Relaxed structures from a DFT study of Ni(CH2CHCH2)2 adsorbed on Si-terminated NiSi2(111) precovered with 5.2 CH3 per nm²

They can include metastable forms and reference structures, such as a clean host or a free molecule. Learned potentials proposed many of the starting structures, and made any amorphous part.

A slab (C12H28Ni37Si72), relaxed in rev-vdW-DF2 with the first 54 atoms held:
149
Lattice="11.5344 0 0 -5.7672 9.9891 0 0 0 32.5" pbc="T T F"
Si 0 2.22 6
Si 3.845 2.22 6
Si 7.69 2.22 6
Si -1.922 5.55 6
Si 1.922 5.55 6
Si 5.767 5.55 6
Si -3.845 8.879 6
Si 0 8.879 6
Si 3.845 8.879 6
Ni 1.922 1.11 6.785
Ni 5.767 1.11 6.785
Ni 9.612 1.11 6.785
Ni 0 4.44 6.785
Ni 3.845 4.44 6.785
Ni 7.69 4.44 6.785
Ni -1.922 7.769 6.785
Ni 1.922 7.769 6.785
Ni 5.767 7.769 6.785
Si 0 0 7.57
Si 3.845 0 7.57
Si 7.69 0 7.57
Si -1.922 3.33 7.57
Si 1.922 3.33 7.57
Si 5.767 3.33 7.57
Si -3.845 6.659 7.57
Si 0 6.659 7.57
Si 3.845 6.659 7.57
Si 1.922 1.11 9.139
Si 5.767 1.11 9.139
Si 9.612 1.11 9.139
Si 0 4.44 9.139
Si 3.845 4.44 9.139
Si 7.69 4.44 9.139
Si -1.922 7.769 9.139
Si 1.922 7.769 9.139
Si 5.767 7.769 9.139
Ni 0 0 9.924
Ni 3.845 0 9.924
Ni 7.69 0 9.924
Ni -1.922 3.33 9.924
Ni 1.922 3.33 9.924
Ni 5.767 3.33 9.924
Ni -3.845 6.659 9.924
Ni 0 6.659 9.924
Ni 3.845 6.659 9.924
Si 0 2.22 10.709
Si 3.845 2.22 10.709
Si 7.69 2.22 10.709
Si -1.922 5.55 10.709
Si 1.922 5.55 10.709
Si 5.767 5.55 10.709
Si -3.845 8.879 10.709
Si 0 8.879 10.709
Si 3.845 8.879 10.709
Si -1.891 3.314 12.302
Si 1.955 3.311 12.288
Si 5.797 3.312 12.3
Si -3.815 6.645 12.291
Si 0.034 6.641 12.291
Si 3.875 6.644 12.279
Si -5.738 9.973 12.277
Si -1.892 9.971 12.287
Si 1.952 9.973 12.29
Ni 0.036 2.198 13.039
Ni 1.96 5.534 13.033
Ni 5.794 5.542 13.041
Ni -3.82 8.864 13.038
Ni 0.036 8.856 13.038
Ni 3.878 8.859 13.029
Ni 3.872 2.199 13.051
Ni 7.724 2.198 13.059
Ni -1.887 5.537 13.056
Si 5.798 1.085 13.83
Si 9.651 1.082 13.824
Si 0.042 4.418 13.803
Si 3.877 4.416 13.829
Si 7.714 4.427 13.804
Si -1.894 7.761 13.825
Si 1.959 7.752 13.824
Si 5.8 7.757 13.846
Si 1.955 1.088 13.85
Si 3.896 8.85 15.443
Si 0.066 2.195 15.484
Si 3.897 2.191 15.498
Si 7.747 2.182 15.539
Si -1.866 5.521 15.54
Si 1.979 5.517 15.478
Si 5.819 5.528 15.491
Si -3.797 8.846 15.453
Si 0.065 8.837 15.483
Ni 0.062 4.413 16.047
Ni 7.739 4.411 16.048
Ni 1.976 1.066 16.128
Ni 5.817 1.065 16.089
Ni 9.684 1.072 16.079
Ni 3.899 4.417 16.087
Ni -1.872 7.749 16.082
Ni 1.993 7.733 16.079
Ni 5.81 7.752 16.122
Si -1.862 3.304 16.925
Si 5.819 3.301 16.938
Si -3.797 6.627 16.937
Si 0.063 6.628 16.935
Si 3.883 6.624 16.926
Si -1.864 9.948 16.914
Si -5.726 9.96 16.914
Si 1.987 9.951 16.944
Si 1.973 3.307 16.951
C -1.837 3.266 18.827
C 1.965 3.258 18.848
C 5.754 3.271 18.839
C -3.863 6.697 18.835
C 0.071 6.713 18.835
C 2.054 9.927 18.844
H 8.005 0.947 19.238
H -1.135 2.491 19.166
H 2.797 2.632 19.203
H 4.93 2.619 19.163
H 1.029 2.815 19.217
H 8.701 3.033 19.226
H -1.519 4.235 19.234
H 5.58 4.285 19.228
H 6.706 6.303 19.186
H 1.043 6.375 19.224
H -3.777 7.748 19.152
H -0.099 7.752 19.152
H 2.878 9.267 19.159
H 6.687 2.876 19.263
H 2.078 4.271 19.263
H -3.049 6.115 19.29
H -0.725 6.091 19.266
H 1.109 9.552 19.261
H 4.845 9.986 20.778
H 0.914 0.023 20.962
C -0.054 0.429 21.278
C -0.144 1.726 21.835
H -1.123 2.22 21.854
H 1.928 1.97 22.478
C 0.88 2.221 22.676
H 0.72 3.147 23.23
Ni 0.167 0.437 23.284
H 5.36 7.733 23.289
C 5.199 8.649 23.858
H 4.151 8.909 24.04
H -4.346 8.611 24.707
C 6.217 9.119 24.721
C 0.373 0.424 25.287
H 10.942 0.84 25.593
H 1.242 0.836 25.8

A slab (C12H28Ni37Si72), relaxed in rev-vdW-DF2 with the first 54 atoms held:
149
Lattice="11.5344 0 0 -5.7672 9.9891 0 0 0 32.5" pbc="T T F"
Si 0 2.22 6
Si 3.845 2.22 6
Si 7.69 2.22 6
Si -1.922 5.55 6
Si 1.922 5.55 6
Si 5.767 5.55 6
Si -3.845 8.879 6
Si 0 8.879 6
Si 3.845 8.879 6
Ni 1.922 1.11 6.785
Ni 5.767 1.11 6.785
Ni 9.612 1.11 6.785
Ni 0 4.44 6.785
Ni 3.845 4.44 6.785
Ni 7.69 4.44 6.785
Ni -1.922 7.769 6.785
Ni 1.922 7.769 6.785
Ni 5.767 7.769 6.785
Si 0 0 7.57
Si 3.845 0 7.57
Si 7.69 0 7.57
Si -1.922 3.33 7.57
Si 1.922 3.33 7.57
Si 5.767 3.33 7.57
Si -3.845 6.659 7.57
Si 0 6.659 7.57
Si 3.845 6.659 7.57
Si 1.922 1.11 9.139
Si 5.767 1.11 9.139
Si 9.612 1.11 9.139
Si 0 4.44 9.139
Si 3.845 4.44 9.139
Si 7.69 4.44 9.139
Si -1.922 7.769 9.139
Si 1.922 7.769 9.139
Si 5.767 7.769 9.139
Ni 0 0 9.924
Ni 3.845 0 9.924
Ni 7.69 0 9.924
Ni -1.922 3.33 9.924
Ni 1.922 3.33 9.924
Ni 5.767 3.33 9.924
Ni -3.845 6.659 9.924
Ni 0 6.659 9.924
Ni 3.845 6.659 9.924
Si 0 2.22 10.709
Si 3.845 2.22 10.709
Si 7.69 2.22 10.709
Si -1.922 5.55 10.709
Si 1.922 5.55 10.709
Si 5.767 5.55 10.709
Si -3.845 8.879 10.709
Si 0 8.879 10.709
Si 3.845 8.879 10.709
Si -1.892 3.312 12.293
Si 1.952 3.314 12.297
Si 5.795 3.313 12.299
Si -3.815 6.642 12.291
Si 0.03 6.646 12.293
Si 3.873 6.645 12.278
Si -5.74 9.971 12.278
Si -1.895 9.975 12.299
Si 1.951 9.974 12.28
Ni 0.026 2.194 13.04
Ni 7.727 2.197 13.04
Ni -1.891 5.532 13.05
Ni 1.954 5.543 13.04
Ni 5.795 5.542 13.039
Ni -3.824 8.857 13.039
Ni 0.038 8.863 13.041
Ni 3.875 8.862 13.031
Ni 3.874 2.204 13.066
Si 1.952 1.087 13.828
Si 5.804 1.092 13.829
Si 9.645 1.085 13.843
Si 0.039 4.417 13.803
Si 3.876 4.428 13.825
Si 7.714 4.418 13.8
Si -1.89 7.76 13.802
Si 1.959 7.756 13.846
Si 5.792 7.755 13.845
Si 3.899 8.848 15.419
Si 0.052 2.191 15.483
Si 3.901 2.191 15.544
Si 7.755 2.196 15.484
Si -1.868 5.522 15.54
Si 1.966 5.527 15.483
Si 5.823 5.52 15.484
Si -3.79 8.841 15.485
Si 0.055 8.85 15.486
Ni 0.051 4.408 16.048
Ni 7.744 4.412 16.043
Ni -1.865 7.742 16.045
Ni 1.969 1.069 16.087
Ni 5.84 1.081 16.087
Ni 9.671 1.061 16.119
Ni 3.891 4.425 16.083
Ni 5.807 7.744 16.121
Ni 1.988 7.753 16.123
Si -1.868 3.304 16.932
Si 1.965 3.304 16.939
Si 5.828 3.311 16.943
Si -3.785 6.627 16.935
Si 0.048 6.627 16.935
Si 3.895 6.626 16.911
Si -5.706 9.96 16.91
Si -1.862 9.951 16.945
Si 1.974 9.966 16.907
C 9.634 3.185 18.83
C 1.961 3.297 18.842
C 5.789 3.334 18.844
C 0.121 6.675 18.835
C 7.666 6.679 18.834
C -1.84 9.972 18.85
H 8.83 2.497 19.129
H 3.57 0.953 19.224
H 1.262 2.534 19.216
H 5.12 2.548 19.221
H -0.947 2.775 19.192
H 2.966 3.076 19.226
H 1.658 4.283 19.222
H 5.428 4.309 19.203
H 6.856 6.026 19.188
H 1.133 6.395 19.166
H -4.093 7.707 19.158
H -0.083 7.697 19.186
H -2.501 9.188 19.245
H -0.816 9.808 19.218
H 6.791 3.145 19.255
H -2.075 4.166 19.298
H -0.609 5.986 19.285
H -2.921 6.356 19.289
H 8.717 0.057 20.549
H 1.502 8.941 20.846
C 2.007 9.878 21.084
C 7.021 0.979 21.584
H 8.604 2.482 21.689
H 5.964 0.813 21.828
C 7.664 2.119 22.119
H 7.075 2.866 22.653
Ni 8.297 0.405 22.961
H 3.791 7.958 23.233
C 3.199 8.69 23.784
H 10.65 0.032 24.058
H 2.28 8.304 24.237
C 3.834 9.837 24.318
C 8.835 0.921 24.829
H 9.325 1.865 25.067
H 7.901 0.728 25.368
